{"compound": "Ni2Bi2S3Se3", "space_group": "R3", "method": "r2SCAN+rVV10", "density of states within about 0.2 eV of the Fermi level [states/eV per atom]": 0.648}